DFT results

| formula | symmetry | system | functional | remark | result |
|---|---|---|---|---|---|
| hexagonal AlBNP | P-6m2 | +3% shear strain between [1-100] and [11-20] | PET-MAD-S 1.6+D3(BJ) (machine-learned potential) | without LO-TO splitting | maximum zone-center phonon frequency (no LO-TO splitting) 1052 1/cm |
| orthorhombic K5CsS6 | Amm2 | - | GGA-PBE | doubtful | hole effective mass m_h* harmonically averaged over directions 2.895 m0 |
| Au3PdSn4 | P2/m | +2% uniaxial strain along [100], other dimensions held | PET-OMat-S (machine-learned potential) | - | E_strained − E_unstrained 3.296 meV/atom; stress along the uniaxial loading direction (positive for tension) 2.198 GPa |
| PtZrTiS6 | - | 2D sheet, +3% biaxial strain in its plane | GGA-PBE | - | calculated electronic band gap 1.1 eV |